H_i in a-In-Zn-O (In:Zn = 1:2), 156-atom sample no. 5; DFT (r2SCAN) (remark: a learned potential made the glass; not checked against measurements); mean energy over all O sites, relative to the most stable form found (charge +1) 0.78 eV; standard deviation of the energy over all O sites (charge +1) 0.34 eV